DFT results

CaF2 (Fm-3m), interstitial Cr / hybrid DFT (HSE06) / distance between Cr and its nearest neighbor F in the +3 charge state 1.93 Å / distance between Cr and its nearest neighbor F in the +2 charge state 2.03 Å / distance between Cr and its nearest neighbor F in the +1 charge state 2.34 Å / distance between Cr and its nearest neighbor F in the -1 charge state 2.28 Å / distance between Cr and its nearest neighbor F in the -3 charge state 2.35 Å / distance between Cr and its nearest neighbor Ca in the -4 charge state 2.65 Å